DFT results

Crystal  Case  Method  Result
H-terminated Si(100)-(2×1) with one H per dimer atom  reaction Si-H* + SiH(NMe2)3 → Si-SiH(NMe2)2* + HNMe2 (ligand exchange on a hydrogen-ended surface), 1.18 nm² supercell  r²SCAN+rVV10  product-state bond length of the newly formed Si–Si bond 2.36 Å
4H-SiC(112̄0) with H on all other sites  reaction SiCl2(g) → SiCl2* (addition to dangling bonds; the Si atom bridges the two sites) at two bonded surface atoms (bare Si and bare C), 1.07 nm² supercell  r²SCAN+rVV10  product-state bond length of the newly formed Si–Si bond 2.26 Å; length of the newly formed Si-C bond in the product 1.91 Å
clean Ge(001)-(2×1) with its surface layer replaced by Si  reaction SiH2Cl2(g) → SiH2Cl* + Cl* (dissociative adsorption; the two halves go to the two atoms of one dimer) at whichever two nearby dimer atoms give the lowest path (bare Si and bare Si), 2.56 nm² supercell  r²SCAN+rVV10  product-state bond length of the newly formed Si–Si bond 2.33 Å; length of the newly formed Cl-Si bond in the product 2.08 Å
clean Si(001)-(2×1) with one top-layer Sn neighbour that is not bonded to the reaction site, at the nearest like site  reaction Si2H6(g) → Si2H5* + H* (dissociative adsorption) at the two atoms of one dimer (bare Si and bare Si), 2.36 nm² supercell  r²SCAN+rVV10  product-state bond length of the newly formed Si–Si bond 2.34 Å; length of the newly formed H-Si bond in the product 1.49 Å